Ti₂TaAl₉ [Fmmm, orthorhombic] | DFT-PBEsol | volume per atom: 15.6 Å³/atom
Li₂CdI₄ [Cmmm, orthorhombic] | DFT-PBEsol | Debye characteristic temperature from elastic data: 159.0 K